Computed values

Formula & System & Method & Remark & Result \\
\hline
the reaction Al(N(CH3)2)(iPr-amd)* → Al(N(CH3)2)* + iPr-amd* on Al/Co-terminated CoAl(110) & iPr-amd: N,N'-diisopropylacetamidinate & RPBE//rev-vdW-DF2 & this method puts whole depositions too far uphill & energy change of the surface reaction, each species adsorbed on its own 0.92 eV \\
dissociation of adsorbed CH$_{3}$CH$_{2}$OH into adsorbed CH$_{2}$CH$_{2}$OH and H on Ru(0001) at an EtCp precoverage of 1.9 nm⁻² & 1.59 nm² cell & RPBE//rev-vdW-DF2 & not checked against measurements & energy change of the surface reaction, each species adsorbed on its own -0.11 eV \\
W(110) clean surface & reaction MoF6 → MoF5* + F* (dissociative adsorption), 1.13 nm² cell & rev-vdW-DF2//r2SCAN+rVV10 & not checked against measurements; other bonds change too & reaction energy relative to the separated reactants -5.08 eV \\
amorphous SiO$_{2}$ surface bearing 4.1 OH groups per nm² & reaction O-H* + Mo(NtBu)2(NMe2)2 → O-Mo(NtBu)2(NMe2)* + HNMe2 (Mo(NtBu)2(NMe2)2 = bis(tert-butylimido)bis(dimethylamido)molybdenum) at a full inhibitor layer of bis(dimethylamino)dimethylsilane (bound by SiMe2(NMe2)2 + H* → SiC4H12N* + C2H7N; 2.1 per nm²), 1.45 nm² cell & r2SCAN+rVV10 & not checked against measurements; one patch of a glass that a learned potential made; the slab has a lower form & reaction energy from the separated reactants to the adsorbed products -0.40 eV; energy of the separated products relative to the separated reactants 0.19 eV \\
the reaction SiH3Cl* → SiH2Cl* + H* on Si-terminated hexagonal MoSi2(10-11) & - & rev-vdW-DF2 & not checked against measurements; a pose with a barely broken bond is lower & energy change of the surface reaction, each species adsorbed on its own -0.93 eV \\
the reaction Rh(cod)(Cp)* → Rh(cyclo[CCHCHCHCH])(cod)* + H* on Rh(211) & cod: 1,5-cyclooctadiene & RPBE//rev-vdW-DF2 & this method puts whole depositions too far uphill & energy change of the surface reaction, each species adsorbed on its own -1.47 eV \\
SiCl$_{2}$I$_{2}$* → SiClI$_{2}$* + Cl* on the Si-terminated CoSi$_{2}$(111) surface & - & r2SCAN+rVV10//rev-vdW-DF2 & not checked against measurements & energy change of the surface reaction, each species adsorbed on its own -1.17 eV \\
MoHO$_{2}$Br* → MoO$_{2}$Br* + H* on Mo(110) & - & optB88-vdW//rev-vdW-DF2 & this method puts whole depositions too far uphill & energy change of the surface reaction, each species adsorbed on its own -0.19 eV \\
CH$_{3}$O* -> CH$_{3}$* + O* on δ-Ni$_{2}$Si(100) with Ni termination, in the b < a < c setting & - & RPBE//rev-vdW-DF2 & not checked against measurements & energy change of the surface reaction, each species adsorbed on its own -0.27 eV \\
clean Cu(111) surface & reaction EtOH → OEt* + H* (by O-H scission; EtOH = ethanol), 0.88 nm² cell & optB88-vdW//r2SCAN+rVV10 & not checked against measurements & E(adsorbed products) − E(separated reactants), with the surface annealed -0.50 eV \\
*CH$_{3}$C + *O → *CH$_{2}$C + *OH on Ir(211) & - & RPBE//rev-vdW-DF2 & not checked against measurements & energy change of the surface reaction, each species adsorbed on its own 0.24 eV \\
reaction Sc(Cp)* → Sc(cyclo[CCHCHCHCH])* + H* on Al/Sc-terminated Al3Sc(111) precovered with 13.8 Al per nm² & 1.16 nm² cell & RPBE//rev-vdW-DF2 & this method puts whole depositions too far uphill; the surface itself rearranges & energy change of the surface reaction, each species adsorbed on its own 0.66 eV \\
the reaction SiHCl* → SiH* + Cl* on Ni/Si-terminated NiSi(111) & - & r2SCAN+rVV10//rev-vdW-DF2 & not checked against measurements & energy change of the surface reaction, each species adsorbed on its own -1.16 eV \\
NiCl2(10-14) & ligand transfer Cl* + Al(CH3)3 → CH3* + AlCl(CH3)2, which hands CH3 to a top Ni atom (originally bonded to 5 Cl), 1.44 nm² cell & HSE06-D3(BJ)//r2SCAN+rVV10 & not checked against measurements; its electronic state is in doubt; the product has a lower form & net reaction energy including product desorption, relative to the separated reactants 1.24 eV \\
bare (0001) surface of α-Al$_{2}$O$_{3}$ & etch step *AlF2 + HF(g) → *AlF2-F + H (on 1 O) (HF splitting its H-F bond; once the site has reacted with 2 HF), 1.37 nm² cell & RPBE//r2SCAN+rVV10 & not checked against measurements & reaction energy from the separated reactants to the product -2.92 eV \\
surface reaction CH$_{3}$F_ads → CH$_{3}$_ads + F_ads on TiN(100), N/Ti termination & - & r2SCAN+rVV10//rev-vdW-DF2 & not checked against measurements & energy change of the surface reaction, each species adsorbed on its own -2.09 eV \\
the reaction SiN* → N* + Si* on Ru/Si-terminated CsCl-type RuSi(110) & - & r2SCAN+rVV10//rev-vdW-DF2 & not checked against measurements & energy change of the surface reaction, each species adsorbed on its own 0.70 eV \\
clean Si(001)-(2×1) apart from the reaction site & reaction AsHC(CH3)3* → AsH* + H* + CH2C(CH3)2(g) (β-hydride elimination; the group's β H atom goes to a surface Si atom that is two bonds from its site) at the two atoms of one dimer (Si-AsHC(CH3)3 and Si-H), 2.36 nm² cell & r2SCAN+rVV10 & not checked against measurements; a bare dimer is flat rather than buckled in some state & reaction energy to the separated products 1.16 eV; surface reaction energy excluding product desorption 0.87 eV; energy needed to release the adsorbed product into the gas phase 0.29 eV \\
H-terminated Si$_{0.5}$Ge$_{0.5}$(100)-(2×1) surface with one H per dimer atom & etch step (*Si)2(*SiH)GeH + F2(g) → (*Si)(*SiH)GeHF + *SiF (F2 breaking the Ge-Si back bond), at a site where one Ge atom starts bonded to H at 1.54, Si at 2.40, Si at 2.41, Si at 2.44 Å, 1.22 nm² cell & RPBE//r2SCAN+rVV10 & not checked against measurements; one random arrangement of the alloy & reaction energy from the separated reactants to the product -5.36 eV \\
reaction W((CH3)3CN)2* → W((CH3)3CN)* + (CH3)3CN* on Si-terminated tetragonal WSi2(112) & - & optB88-vdW//rev-vdW-DF2 & this method puts whole depositions too far uphill & energy change of the surface reaction, each species adsorbed on its own 0.09 eV \\
Si$_{2}$H$_{6}$* → SiH$_{3}$SiH$_{2}$* + H* on the Si-terminated NiSi$_{2}$(111) surface & - & r2SCAN+rVV10//rev-vdW-DF2 & not checked against measurements & energy change of the surface reaction, each species adsorbed on its own -0.98 eV \\
amorphous HfO$_{2}$ surface bearing 6.7 OH groups per nm² & reaction [C4H9S]* + HfCp(NMe2)3 → NMe2* + [C4H9S]Hf(C5H5)(NMe2)2 (HfCp(NMe2)3 = (cyclopentadienyl)tris(dimethylamido)hafnium) at a full inhibitor layer of butanethiol (bound by BuSH + OH* → C4H9S* + H2O; 3.3 per nm²), 1.19 nm² cell & ωB97M-V//r2SCAN+rVV10 & not checked against measurements; one patch of a glass that a learned potential made & reaction energy from the separated reactants to the adsorbed products -0.57 eV; energy of the separated products relative to the separated reactants 0.04 eV \\
reaction Al(dmap)Cl* → Al(dmap)* + Cl* on Al-terminated θ-CuAl2(001) & dmap: 1-dimethylamino-2-propoxide & optB88-vdW//rev-vdW-DF2 & this method puts whole depositions too far uphill & energy change of the surface reaction, each species adsorbed on its own 0.43 eV \\
bare β-Si3N4(10-10) & etch step *NH + HBr(g) → Br (on 1 Si) + *NH-H (HBr splitting its H-Br bond; once the site has reacted with 1 HBr), 1.32 nm² cell & HSE06-D3(BJ)//r2SCAN+rVV10 & not checked against measurements; other bonds change too & reaction energy from separated reactants to product -4.18 eV \\